First-principles data

TiCu3 [Fm-3m, no. 225]
functional: AM05
formation energy from the elements: -0.06 eV atom⁻¹

Hf4ZrS10 [C2/m], +4.5% shear strain between [010] and [001]
functional: HSE06+D3(BJ)
theoretical smallest direct gap: 1.788 eV